When a S-on-As substitution in Li4SrAs2 (R-3m) (substituted fraction x = 1/14) is calculated with DFT (PBEsol), the substitutional energy is -0.83 eV.
We ran DFT (PBEsol) on the (001) surface of Ca2MgO3 (Immm) (9.8 Å film) and found that its surface formation energy is 1.49 J/m².
We ran vdW-DF-cx on a neutral Sb vacancy (site 3 of 4) in Bi2Sb4S2Te7 (P3m1) (45-atom cell, from the pure elements) (remark: doubtful: it includes the strain energy of another functional's geometry) and found that its E_f is 1.68 eV.
When the (100) surface plane of FePt2Ga (I4/mmm) (5.8 Å thick layer) is calculated with PBEsol+DMFT, the calculated band-gap energy is 0.00 eV.
When the (110) surface plane of ordered Hf0.8Ti0.2N (I4/m) (14.9 Å thick layer) is calculated with PBEsol+DMFT, the largest screened d-shell local moment in the paramagnetic phase is 0.166 μB, the largest unscreened (instantaneous) d-shell local moment is 1.451 μB and the quasiparticle mass renormalization is 1.084.
We ran SG4 on a K-on-La substitution (next to 4 Ga and 8 Si) in La2GaSi3 (Fmmm) (25% K doping) and found that its DOS near EF (about ±0.4 eV) is 0.483 states/eV per atom.
When ordered In0.2Ga0.8Sb (Imm2) is calculated with DFT (PBEsol), the maximum phonon frequency at Γ (simulation cell) is 216.6 1/cm.
When a neutral vacancy on the Sc sublattice (13-fold site) in Sc4RuAg3 (P4/mmm) (calculated in a cell of 32 atoms) is calculated with r2SCAN meta-GGA, the average outward displacement of the defect's nearest neighbors is -0.076 Å and the largest displacement of a host atom is 0.352 Å.
When the (110) surface plane of Ir2Ni5Ga (Fmmm) (8.3 Å thick layer) is calculated with DFT (PBEsol), the WF is 5.27 eV.
When the (11-20) surface plane of ordered K2.5Li0.5Sb (R-3m) (11.9 Å thick layer) is calculated with r2SCAN meta-GGA, the ionization potential (IP) is 2.83 eV.
When the (11-20) surface of Zr2NbCN2 (P-3m1) (9.6 Å film) is calculated with HSE06 hybrid DFT, the calculated band-gap energy is 0.00 eV.
We ran HSE06+D3(BJ) on a S-on-Se substitution (site 5 of 5) in SnPt4Se10 (P-3m1) (2.5% S doping) (remark: doubtful: differences from other cells or methods may come from unequal k-meshes, smearings or other settings) and found that its DOS near EF (about ±0.4 eV) is 0.125 states/eV per atom.
We ran HISS on the (110) surface plane of Ti5MoZn4 (P4/mmm) (4.5 Å thick layer) and found that its DOS near EF (about ±0.2 eV) is 0.460 states/eV per atom.
When Hg8N4ICl3 (P-3m1) is calculated with DFT (PBEsol), the bulk elastic modulus is 59 GPa.
When a Ga-on-Ta substitution in tantalum tetratelluride (C2/c) (substituted fraction x = 1/6) is calculated with DFT (PBEsol), the lattice constant a is 9.235 Å, the lattice parameter b is 9.192 Å, the c is 6.886 Å, the mean dopant–neighbour distance over the 8 closest atoms is 2.956 Å and the relative change in mean atomic volume is 1.610 %.
We ran HSE06 hybrid DFT on the (100) surface of Cu2SiSSe2 (Cmc21) (17.0 Å film) and found that its electron affinity is 3.35 eV.
We ran r²SCAN+rVV10 on a Cr-on-Zr substitution (8-fold site) in D88 Zr5Si3 (substituted fraction x = 1/20) and found that its DOS near EF (about ±0.4 eV) is 0.522 states/eV per atom.
When the (11-20) surface plane of KMgSbCl6 (P312) (10.0 Å thick layer) is calculated with HSE06 hybrid DFT, the ionization potential (IP) is 7.60 eV.
We ran MACE-MPA-0 (machine-learned potential) on Mn5Co6Si (Immm) and found that its G_VRH is 102.4 GPa, its isotropic Young's modulus in the Voigt–Reuss–Hill (VRH) scheme is 257.2 GPa, its Poisson's ratio (Voigt–Reuss–Hill average) is 0.256, its polycrystalline longitudinal sound velocity is 6.311 km s⁻¹, its speed of sound (shear waves, polycrystal) is 3.617 km s⁻¹ and its elastic-constant Debye temperature TD is 528.5 K.
We ran r2SCAN meta-GGA on the (110) surface plane of ordered Hf0.5Zr2.5Ru2 (P4/mmm) (6.9 Å thick layer) and found that its WF is 4.19 eV.
We ran DFT (PBEsol) on MnHgTe2 (R-3m) and found that its polycrystalline longitudinal sound velocity is 2.522 km s⁻¹, its speed of sound (shear waves, polycrystal) is 1.241 km s⁻¹ and its elastic-constant Debye temperature TD is 142.6 K.
When a (10-11)-oriented film of Pt2PdIn4 (roughly 7 angstroms thick, using the ordered phase's crystallographic axes, outermost indium atoms replaced by magnesium) is calculated with HSE06 hybrid DFT, the calculated band-gap energy is 0.00 eV.
When a neutral C-on-Si antisite defect (site 2 of 2) in TiMoSi2C4 (P3m1) (calculated in a cell of 32 atoms) is calculated with HSE06 hybrid DFT, the DOS near EF (about ±0.4 eV) is 0.228 states/eV per atom.
We ran HSE06 hybrid DFT on a neutral Sc vacancy (6-fold site) in Sc3Ni4Ge4 (Immm) (33-atom cell) (remark: doubtful: the average over energy may be far from the value at the Fermi level itself, and can even change the other way) and found that its DOS near EF (about ±0.4 eV) is 0.359 states/eV per atom.
We ran HSE06 hybrid DFT on CmCl3 (P63/m) and found that its calculated band-gap energy is 5.45 eV.
We ran MS-B86bl on a Ru-on-Fe substitution in WFeCo2 (P4/mmm) (substituted fraction x = 1/8) (remark: doubtful: it includes the strain energy of another functional's geometry) and found that its substitutional energy is -0.02 eV.
When ordered Mg0.5Hg0.5Se (P21/m) is calculated with r2SCAN meta-GGA, the lattice constant a is 4.046 Å, the lattice parameter b is 6.862 Å, the c is 7.128 Å and the lattice parameter β (conventional cell) is 91.37 degrees.
We ran WC on the (100) surface plane of orthorhombic perovskite sodium iron trifluoride (8.5 Å thick layer) and found that its magnetization M is 0.80 Bohr magnetons per atom.
We ran DFT (PBEsol) on a neutral H interstitial in TiGeO4 (Cmmm) (relative to the pure elements, supercell of 24 atoms) (remark: doubtful) and found that its E_f is 0.13 eV.
We ran r2SCAN meta-GGA on a neutral vacancy on the O sublattice (5-fold site) in Ba2LuBiO6 (C2/m) (calculated in a cell of 30 atoms) and found that its average outward displacement of the defect's nearest neighbors is 0.018 Å and its largest displacement of a host atom is 0.265 Å.
We ran GW (G₀W₀@r²SCAN) on an I-on-Cl substitution in gold monochloride (I41/amd) (6.25% I doping) and found that its calculated maximum gap around the Fermi energy is 3.574 eV and its calculated energy gap between occupied and unoccupied states is 3.574 eV.
When Mg3Pd2Ag3 (P-62m) is calculated with r²SCAN+rVV10, the DOS near EF (about ±0.4 eV) is 0.313 states/eV per atom.